TaSeS (space group Cm, no. 8) | DFT (LDA) | density of states within about 0.4 eV of the Fermi level 0.500 states/eV per atom
V2Ga, (110) film, about 11 Å thick, with Al for the outermost Ga | DFT-r2SCAN | density of states within about 0.2 eV of the Fermi level 0.741 states/eV per atom | spin polarisation near the Fermi level -5.59 % | largest spin moment on one atom 1.488 μB
AuKRbP (space group P2₁/m, no. 11), Pb_Au, substituted fraction x = 1/8 | HLE17 | theoretical gap between filled and empty levels 0.000 eV
Ni₅ZrSi (space group P4/mmm, no. 123), neutral Ni_Si, cell size N_atoms = 28 | WC | density of states within about 0.4 eV of the Fermi level 0.523 states/eV per atom
Zn₄Ba₃Ge₂ (space group C2/m, no. 12) | HISS | theoretical band gap 0.00 eV
Al₁₂Cr (space group Im-3, no. 204), (001) face, 7.5 Å thick | DFT-HSE06 | theoretical band gap 0.00 eV
Bi₄Sc₂Ba₃ (space group C2/m, no. 12), neutral Sc_Bi (3-fold site), cell size N_atoms = 27 | r2SCAN+rVV10 | net spin moment of the cell 4 μB | largest spin moment on one atom 0.932 μB
BaVS3 (space group Cmc21), (110) surface, 17.2 Å film | PBEsol+DMFT | largest lasting moment of a d shell in the paramagnet 0.894 μB | largest instantaneous moment of a d shell 1.884 μB | mass enhancement of the quasiparticles 1.692